First-principles data

When one impact of a neutral 35 eV Ar atom on rearranged form of bare β-Si3N4(0001) (incident along the normal, aimed at a point 0.1 Å from the highest Si atom, on a line that passes 0.10 Å from Si 0.6 Å below the top and 1.66 Å from N at the top, slab at 0 K, at the moment of the greatest force on the projectile) is calculated with DFT-r2SCAN (remark: not checked against measurements; one trajectory, not a mean), the potential energy V (zero for the slab at rest with the projectile far away) is 19.60 eV.
When one impact of a neutral 25 eV Br atom on bare Si(100), with buckled dimers (p(2×2)) (incident along the normal, on a line that passes 1.79 Å from Si at the top and 0.84 Å from Si 1.4 Å below the top, slab at 0 K, at the moment of the greatest force on the projectile) is calculated with RPBE on r2SCAN geometries (remark: not checked against measurements; one trajectory, not a mean), the potential energy V (zero for the slab at rest with the projectile far away) is 2.17 eV.